Relaxed structures from a DFT study of the aqueous cleavage of the Zr-O bond of Zr(OH)2F-OZr(OH)3 (a cluster model of ZrO2) by HF; 3 further explicit waters

They can include metastable forms and fragments. Learned potentials proposed many of the starting structures.

An intermediate (2 F, 12 H, 9 O and 2 Zr atoms, singlet), relaxed in B3LYP-D4 in a continuum of water:
25
pbc="F F F"
O -0.083 1.668 0.581
Zr 0.408 -0.275 1.139
O 2.201 -0.355 0.136
O 0.613 -1.776 2.481
O -0.548 -1.154 -0.343
Zr -0.877 -0.924 -2.302
O 1.43 -0.609 -2.349
O -2.882 -1.02 -2.328
F -0.665 -0.169 -4.18
F -0.512 -2.801 -2.892
O -0.929 1.311 -1.825
O -1.513 0.098 2.432
O 1.499 0.957 2.854
H -0.483 2.352 1.136
H 1.813 0.047 -2.951
H 0.443 -1.787 3.433
H 3.001 0.125 0.39
H -3.489 -1.05 -1.576
H 2.155 0.504 3.408
H -0.523 1.933 -2.447
H -0.614 1.563 -0.889
H -1.961 -0.665 2.831
H -2.21 0.668 2.069
H 1.846 -0.464 -1.441
H 1.882 1.822 2.635

The reactants' complex (2 F, 12 H, 9 O and 2 Zr atoms, singlet), relaxed in B3LYP-D4 in a continuum of water:
25
pbc="F F F"
O -0.602 -0.728 2.495
Zr -1.145 0.943 1.058
O 0.626 1.779 1.527
O -2.857 1.205 2.048
O -0.846 -0.345 -0.353
Zr 0.698 -1.531 -0.901
O 0.781 -2.345 0.994
O 0.802 -0.111 -2.667
F 2.511 -2.15 -1.544
F -0.294 2.122 -2.537
O -0.31 -2.961 -1.877
O 2.137 0.157 -0.008
O -1.573 2.416 -0.507
H -1.329 -1.19 2.94
H 0.905 2.163 2.371
H -3.702 0.751 1.917
H -0.047 -1.431 2.011
H 1.626 -0.014 -3.168
H 1.574 -2.741 1.382
H -1.267 -3.097 -1.913
H 0.361 0.814 -2.619
H 1.722 0.799 0.628
H 2.931 -0.185 0.431
H -1.018 2.324 -1.406
H -1.685 3.357 -0.301
